First-principles data

Be–Ar pair (neutral atoms, isolated), lowest electronic state found, relative to the separated-atom limit
functional: scalar-relativistic r²SCAN
remark: not checked against measurements
interatomic potential at 2.2 Å: 0.827 eV
interatomic potential at 2.4 Å: 0.542 eV
interatomic potential at 2.6 Å: 0.345 eV
interatomic potential at 2.8 Å: 0.211 eV
interatomic potential at 3 Å: 0.123 eV
interatomic potential at 3.25 Å: 0.058 eV

single W_ad on TiN(111) + 1 ML O (adlayer at the next N lattice positions)
functional: RPBE
remark: the same calculation in r2SCAN+rVV10 missed its lab check on metal adatoms; an idealized termination
atomic adsorption energy with respect to the isolated atom (negative means binding): -3.529 eV

amorphous SiO2 surface with an OH density of 4.1 nm⁻², etch step (*O)2SiF2 + H2O(g) → (*O)SiF2(OH) + *OH (H2O breaking the Si-O back bond; once the site has reacted with 1 HF), Si site with initial d(Si–F) = 1.57, 1.58 Å and d(Si–O) = 1.59, 1.61 Å, 1.45 nm² supercell
functional: r²SCAN+rVV10
remark: one patch of a glass that a learned potential made; one site of one small amorphous model; the surface is metastable, as it has a lower form
Si-O separation at the saddle point (bond formed in the reaction): 1.70 Å
O-H separation at the saddle point (bond formed in the reaction): 1.21 Å
r(O-H) at the TS, bond broken: 1.20 Å
r(Si-O) at the TS, bond broken: 1.97 Å
lower bound for the TS imaginary mode (magnitude): 1095 cm⁻¹

amorphous InGaZnO4 (a-InGaZnO4), O atom (bonded to 4 Zn; 3.02 Å from the defect) at an O vacancy (charge 0; the missing O was bonded to 3 In and 1 Zn; nearest metals In at 1.5 Å, In at 2.0 Å, In at 2.4 Å, Zn at 2.5 Å and Zn at 3.1 Å)
functional: DFT (r2SCAN)
remark: such values missed their lab check; a learned potential made the glass
¹⁷O NMR quadrupolar coupling parameter C_Q: 3.33 MHz
quadrupolar asymmetry: 0.13

F-covered Ir(111) at a coverage of 1.3 F atoms/nm², starting from the clean surface, reaction HF(g) → F(surface) + 1/2 H2(g), cell area 0.76 nm²
functional: rev-vdW-DF2//r²SCAN+rVV10
remark: r2SCAN+rVV10 missed its lab check
mean ΔE_rxn from zero up to this coverage: 0.26 eV

bare Mo(110) surface, reaction AlMe3 → AlMe2* + Me* (AlMe3 = trimethylaluminium), supercell area of 1.12 nm²
functional: RPBE//r²SCAN+rVV10
remark: r2SCAN+rVV10 missed its lab check on barriers; a lower path may exist
E_TS relative to the separated reactants: -0.63 eV

HfO2 (Pca21), F on O's site, in its lowest form at each charge
functional: DD-r²SCAN
remark: not checked against measurements
charge-state -1 relaxation volume, Fermi level pinned to the valence band edge: 4.3 Å3
relaxation volume in charge state -1 with the Fermi level at the conduction band minimum: 2.5 Å3
rate of change of the formation energy with equibiaxial tensile strain in (001), charge -1, Fermi level at the top of the valence band: 17 meV/%
dE_f/dε (uniaxial stress ∥ [100], tensile ε > 0, q = -1, E_F = E_VBM): 24 meV/%

bare Rh(111), Mo atom (in MoO2; bonded to 2 O, and to 3 Rh of the surface) of the adsorbed product of the step MoO2Cl* → MoO2* + Cl* (earlier: MoO2Cl2 dissociates at its bond to Cl), coverage 1.01 per nm²
functional: r²SCAN+rVV10
remark: the product may have lower forms
minimum Mo–O bond length: 1.70 Å
largest bonded Mo–O distance: 1.79 Å
minimum Mo–Rh bond distance to the substrate: 2.42 Å
max. Mo-Rh bond length (adsorbate-substrate): 3.29 Å
perpendicular height above the outermost heavy atom of the adsorbate-free substrate: 2.0 Å

initially clean NiAl(110) after adsorption of 8.7 N atoms per nm², cell area 0.92 nm²
functional: r²SCAN+rVV10
remark: a rebuilt layer, which a real surface needn't reach; r2SCAN+rVV10's magnetism here may be an artefact; this coverage is unstable against its neighbours, or a lower structure was missed
mean Bader charge before modification of surface Ni bonded to 1 N of the added atoms: -1.79 e
mean net atomic charge (Bader) after modification, surface Ni with 1 added N neighbours: -0.69 e
⟨d(Ni–Al)⟩ of the intact back bonds before modification for surface Ni bonded to 1 of the added N atoms: 2.458 Å
⟨d(Ni–Al)⟩ of the intact back bonds after modification for surface Ni bonded to 1 of the added N atoms: 2.557 Å

SiCl4 adsorbed on the clean, buckled-dimer Ge(100)-p(2×2) surface, not dissociated, surface concentration 0.78E14 cm-2
functional: rev-vdW-DF2//r²SCAN+rVV10
remark: the same calculation in r2SCAN+rVV10 missed its lab check; at best metastable, as a reacted form is lower in r2SCAN+rVV10
electronic adsorption energy ΔE_ads, exothermic negative: -0.39 eV

gas-phase dissociative electron attachment e⁻ + Al(CH2SiMe3)Cl2 → Al(CH2SiMe3)Cl⁻ + Cl
functional: ωB97M-V//ωB97X-D3(BJ)
remark: not checked against measurements
thermodynamic threshold energy at 0 K: 3.46 eV

Aurivillius-phase Ta2Bi2SrO9 (Cmc21, orthorhombic), gallium-for-bismuth substitution
functional: hybrid DFT (HSE06)
remark: a further charge may be stable; a charge may not be stable
highest thermodynamically stable charge state: 0.00 e

zinc-blende BP, tantalum-for-boron substitution, charge state 0, 2 unpaired spins
functional: DFT-PBEsol
remark: from a small supercell, whose images affect the defect strongly
onsite force constant Φ_ii of the tantalum atom along any direction: 24.4 eV/Å²

gas-phase dissociative ionization e⁻ + PhCF3 → C7H5F2⁺ (SMILES F[C](F)c1ccccc1) + F + 2 e⁻, parent molecule: trifluoromethylbenzene
functional: ωB97M-V//ωB97X-D3(BJ)
thermodynamic threshold energy at 0 K: 11.96 eV

WSi2 (I4/mmm), free-standing 1.06 nm diameter [100] nanowire, 21 atoms per repeat, as W7Si14
functional: PBEsol on rescaled r²SCAN geometries
remark: functionals differ widely on its moments; its moments gain little, and may vanish with more k-points
maximum atomic magnetic moment: 0.00 μ_B

bare W(110) surface, (1,3-cyclohexadiene)(p-cymene)ruthenium adsorbed, supercell area of 1.13 nm²
functional: transition-state theory on r²SCAN+rVV10
remark: crowded by its periodic images; the adsorbed molecule has a nearly broken bond
Arrhenius E_des for intact molecular desorption at 250 °C: 4.93 eV
log10 of the prefactor of molecular desorption in s⁻¹ at 250 °C: 20.2
lg(k_des/s⁻¹), molecular desorption, T = 150 °C: -38.5
lg(k_des/s⁻¹), molecular desorption, T = 250 °C: -27.2
lg(k_des/s⁻¹), molecular desorption, T = 350 °C: -19.6
lg(k_des/s⁻¹), molecular desorption, T = 450 °C: -14.2